DFT results

La2RhGa [Amm2, #38] by OFR2 -> volume per atom 24.7 Å^3/atom